formula  system  functional  remark  result
a free-standing (001) film of 6 cation layers cut from polar orthorhombic (Pca21) Hf0.5Zr0.5O2  polar axis c, Hf and Zr in alternate planes, with 1 × (F⁻ added on the positive face and O replaced by F on the negative face) per 26 Å² cell  HSE06 on r2SCAN+rVV10 geometries  not checked against measurements; the k-mesh can miss a band edge  ionisation potential at the positive polar surface 7.21 eV; ionization energy of the negative polar surface 8.10 eV; electron affinity (EA) on the face with positive polarisation charge 2.28 eV; electron affinity χ of the negatively poled surface 3.17 eV; calculated band-gap energy (counting any surface states) 4.93 eV
unsupported (100) nanosheet comprising 6 cationic layers of m-HfO2 (P21/c)  HF uptake: 2 per 27 Å² per face  one-shot HSE06 on r2SCAN+rVV10 orbitals and geometries  not checked against measurements; sensitive to the arrangement of H; the k-mesh can miss a band edge  mean IE of the two faces 8.71 eV; electron affinity averaged over both surfaces 2.76 eV; calculated band-gap energy (counting any surface states) 5.95 eV
freestanding (001)-oriented nonpolar Pbcn ZrO2 thin film with a thickness of 6 cation layers  Miller indices referred to a 5.0 × 5.6 × 5.2 Å cell, 2 H2O adsorbed per 28 Å² surface cell on each side  r2SCAN+rVV10  the same calculation in HSE06 missed its lab check; the Pbcn crystal isn't quite a minimum; it may have no barrier to the lower form; sensitive to the arrangement of H; only metastable; the k-mesh can miss a band edge  IE from the bulk valence band edge (two-face mean) 6.87 eV